When the Ir(100) (Fm-3m)/Cu(100) (Fm-3m) interface, coincidence cell 2 is calculated with r²SCAN+rVV10, the work of interfacial separation is 4.41 J m⁻², the shortest interatomic distance across the interface is 2.41 angstrom and the Φ(Ir) − Φ(Cu) is 1.17 eV.
We ran r²SCAN+rVV10 on the ZnGeP2(110) (I-42d)/Si3Ge(112) (P-4m2) [diamond structure (110)] interface and found that its work of interfacial separation is 2.63 J m⁻², its shortest interatomic distance across the interface is 2.26 angstrom and its interface dipole potential step ΔV is 0.00506 eV.